DFT results

Crystal, Symmetry, Case, Theory, Remark, Result
tetragonal IrZrBa, No. 129, "neutral barium vacancy, periodic cell with 24 atoms", GGA-PBEsol, -, DOS within ~0.4 eV of EF 0.858 states/eV per atom
2H-MoTe2, No. 194, "substitutional lithium impurity at the molybdenum site, sublattice concentration 1/8", N12, "doubtful: the moment doesn't fit the electron count, so bands are partly filled on this k-mesh", net spin magnetic moment per cell 1.62 Bohr magnetons; maximum site-projected spin moment 0.377 Bohr magnetons